HfCl4 adsorbed on a full inhibitor layer of aniline (bound by aniline + OH* → C6H6N* + H2O; 4.6 per nm²) on hydroxylated monoclinic HfO2(-111), with 2.3 terminal OH and 2.3 bridging OH per nm² (1.31 nm² cell, gas at 10 Pa) was studied in transition-state theory on ωB97M-V//r2SCAN+rVV10 (remark: not checked against measurements; with estimated vibrations), where its log₁₀ of the equilibrium fractional surface coverage of the undissociated molecule at 250 °C, reactions excluded equals -9.2.